{"compound": "4H-silicon carbide", "space_group": "No. 186", "system": "O-O pair (O_i–O_i), 4H polytype, charge -1, spin 1/2, about C1 symmetry, nucleus: C with 4 Si at 1.87 to 1.92 Å, 4.56 Å from the atom with the most spin", "method": "DD-PBE0 on HSE06 geometries", "remark": "this charge is never the stable one", "¹³C Fermi contact term a [MHz]": 19.9, "dipolar ¹³C hyperfine coupling constant T (A∥ = a_iso + 2T) [MHz]": 6.72, "N↑ − N↓ in the atom's Voronoi cell [electrons]": 0.062}